MgAl2Se4 (I-42m), at 600 K
functional: r2SCAN+rVV10
phononic part of the thermal conductivity for heat flow along the crystallographic a axis: 7.0 W/m-K
lattice thermal conductivity along the b axis: 7.0 W/m-K
lattice thermal conductivity along the c axis: 3.3 W/m-K